With r2SCAN meta-GGA, we obtain for Co<sub>3</sub>Be<sub>4</sub>B<sub>2</sub>(30-32) surface (P-62m) (no spin) a surface energy of 2.3 J/m2.

Calculations on Fe<sub>8</sub>Co<sub>7</sub>Ni(108) surface (P4/mmm) with r2SCAN meta-GGA yield a surface energy of 2.5 J/m2.